Calculated properties

Cs1 Cu1 Se4 (space group P2_12_12_1), neutral vacant Se site (VSe) (next to 2 Cu and 1 Se), cell size N_atoms = 48 by r²SCAN → mean outward shift of the defect site's first shell of neighbours -0.001 Å, largest shift of a host atom 1.012 Å
C1 Ga1 Nb1 Ti1 (space group P-6m2), neutral vacant Ga site (VGa) (next to 6 Ga and 6 Ti), cell size N_atoms = 32 by r²SCAN → mean outward shift of the defect site's first shell of neighbours -0.001 Å, largest shift of a host atom 0.096 Å
O8 Si1 Zr3 (space group I-42m), neutral vacant Zr site (VZr) (8-fold site), cell size N_atoms = 24 by r²SCAN → mean outward shift of the defect site's first shell of neighbours 0.139 Å, largest shift of a host atom 0.281 Å
LaIrGe (space group P63/mmc), neutral Ir-on-Ge antisite, 24-atom cell by r²SCAN → mean outward shift of the defect site's first shell of neighbours 0.045 Å, largest shift of a host atom 0.045 Å
Fe9 Hf2 Zr1 (space group R-3m), neutral vacant Fe site (VFe) (site 2 of 3), cell size N_atoms = 36 by GGA-PBEsol → mean outward shift of the defect site's first shell of neighbours -0.075 Å, largest shift of a host atom 0.147 Å
O1 Sn2 Sr6 (space group P2_1/c), neutral vacant O site (VO), cell size N_atoms = 36 by r²SCAN → mean outward shift of the defect site's first shell of neighbours 0.108 Å, largest shift of a host atom 0.154 Å
As4 Ca3 P2 Sr3 (space group P-62m), neutral vacant Sr site (VSr), cell size N_atoms = 36 by r²SCAN → mean outward shift of the defect site's first shell of neighbours 0.030 Å, largest shift of a host atom 0.107 Å
O4 Sb1 Sc1 (space group I4_1md), neutral antisite Sc on the Sb sublattice (ScSb), cell size N_atoms = 24 by r²SCAN → mean outward shift of the defect site's first shell of neighbours 0.074 Å, largest shift of a host atom 0.143 Å
Mg1 Mn2 Te4 (space group I4_1/amd), neutral vacant Mn site (VMn), cell size N_atoms = 28 by r²SCAN → mean outward shift of the defect site's first shell of neighbours 0.005 Å, largest shift of a host atom 0.173 Å
Co7 Ru1 Si8 (space group R3), neutral vacant Co site (VCo) (site 2 of 3), cell size N_atoms = 32 by r²SCAN → mean outward shift of the defect site's first shell of neighbours -0.033 Å, largest shift of a host atom 0.097 Å
BaV2O6 (space group C2/m), neutral V vacancy, 27-atom cell by GGA-PBEsol (remark: doubtful: the result may have an error that comes from the set-up or the analysis) → mean outward shift of the defect site's first shell of neighbours -0.386 Å
F1 Fe1 O3 Te1 (space group P2_1/c), neutral vacant O site (VO) (site 3 of 3), cell size N_atoms = 48 by r²SCAN (remark: not the ground state) → mean outward shift of the defect site's first shell of neighbours 0.391 Å, largest shift of a host atom 0.570 Å
ordered TiIn0.5Ga0.5 (space group P4/mmm), neutral vacant Ti site (VTi), cell size N_atoms = 32 by r²SCAN → mean outward shift of the defect site's first shell of neighbours -0.036 Å, largest shift of a host atom 0.051 Å
Ag8 Mg1 Sr3 (space group Cm), neutral antisite Mg on the Sr sublattice (MgSr) (next to 12 Ag, 3 Mg and 1 Sr), cell size N_atoms = 36 by r²SCAN → mean outward shift of the defect site's first shell of neighbours -0.111 Å, largest shift of a host atom 0.331 Å
ordered In0.75Ga0.125Al0.125N (space group Pm), neutral vacant In site (VIn) (site 4 of 6), cell size N_atoms = 32 by r²SCAN → mean outward shift of the defect site's first shell of neighbours 0.184 Å, largest shift of a host atom 0.316 Å
Ta3Nb2Au (space group P4/mmm), neutral Ta vacancy (next to 4 Au, 4 Nb and 6 Ta), 24-atom cell by r²SCAN → mean outward shift of the defect site's first shell of neighbours -0.054 Å, largest shift of a host atom 0.175 Å
Ca1 N4 Zr3 (space group P6_3/mmc), neutral vacant Zr site (VZr) (site 2 of 2), cell size N_atoms = 48 by r²SCAN → mean outward shift of the defect site's first shell of neighbours 0.218 Å, largest shift of a host atom 0.264 Å
NbWMo2 (space group Fm-3m), neutral Nb vacancy, 32-atom cell by r²SCAN → mean outward shift of the defect site's first shell of neighbours -0.047 Å, largest shift of a host atom 0.047 Å
ordered In0.8Ga0.2P0.2Sb0.8 (space group Cm), neutral vacant Sb site (VSb) (site 4 of 4), cell size N_atoms = 30 by r²SCAN → mean outward shift of the defect site's first shell of neighbours -0.252 Å, largest shift of a host atom 1.241 Å
ordered In0.25Ga0.75P0.25As0.75 (space group Pmm2), neutral vacant P site (VP), cell size N_atoms = 32 by r²SCAN → mean outward shift of the defect site's first shell of neighbours -0.235 Å, largest shift of a host atom 0.495 Å
Cl6 Ge1 Li2 Pb1 (space group R3), neutral antisite Ge on the Li sublattice (GeLi) (site 2 of 2), cell size N_atoms = 40 by HSE → mean outward shift of the defect site's first shell of neighbours 0.116 Å, largest shift of a host atom 0.468 Å
ordered Cd0.5Zn0.5S0.75Se0.25 (space group R3m), neutral vacant Cd site (VCd) (site 1 of 2), cell size N_atoms = 32 by r²SCAN → mean outward shift of the defect site's first shell of neighbours -0.095 Å, largest shift of a host atom 0.143 Å
Cu1 In1 Pd1 Ti1 (space group F-43m), neutral antisite Ti on the Cu sublattice (TiCu), cell size N_atoms = 32 by r²SCAN → mean outward shift of the defect site's first shell of neighbours 0.050 Å, largest shift of a host atom 0.064 Å
SrBPO5 (space group P3121), neutral O vacancy (next to 1 B and 1 P), 24-atom cell by HSE → mean outward shift of the defect site's first shell of neighbours -0.305 Å, largest shift of a host atom 0.988 Å
Ca2 Ir1 Pt3 Si4 (space group P-4m2), neutral vacant Si site (VSi) (site 2 of 3), cell size N_atoms = 30 by r²SCAN → mean outward shift of the defect site's first shell of neighbours 0.002 Å, largest shift of a host atom 0.052 Å
Ir1 Pd3 Sc4 (space group P4/mmm), neutral antisite Ir on the Sc sublattice (IrSc) (next to 4 Ir, 4 Pd and 6 Sc), cell size N_atoms = 32 by r²SCAN → mean outward shift of the defect site's first shell of neighbours -0.025 Å, largest shift of a host atom 0.481 Å
C8 Ta5 Ti3 (space group C222), neutral vacant Ti site (VTi) (site 2 of 2), cell size N_atoms = 32 by r²SCAN → mean outward shift of the defect site's first shell of neighbours 0.061 Å, largest shift of a host atom 0.075 Å
La1 Rh1 Sn3 (space group I4mm), neutral vacant La site (VLa), cell size N_atoms = 25 by r²SCAN → mean outward shift of the defect site's first shell of neighbours -0.035 Å, largest shift of a host atom 0.145 Å
Mg3Zr (space group P4/mmm), neutral Zr vacancy, 48-atom cell by r²SCAN → mean outward shift of the defect site's first shell of neighbours -0.010 Å, largest shift of a host atom 0.065 Å
C4 Ti5 V3 (space group Cm), neutral vacant C site (Va_C) (site 3 of 4), cell size N_atoms = 36 by r²SCAN → mean outward shift of the defect site's first shell of neighbours 0.019 Å, largest shift of a host atom 0.118 Å
Mo10 P1 Si5 (space group C2), neutral vacant Mo site (VMo) (15-fold site), cell size N_atoms = 32 by r²SCAN → mean outward shift of the defect site's first shell of neighbours -0.030 Å, largest shift of a host atom 0.151 Å
B2 Ga1 P3 (space group Cm), neutral vacant P site (VP) (site 1 of 6), cell size N_atoms = 24 by r²SCAN (remark: doubtful: the cell, or its vacuum, may be too small for this result) → mean outward shift of the defect site's first shell of neighbours 0.641 Å, largest shift of a host atom 0.875 Å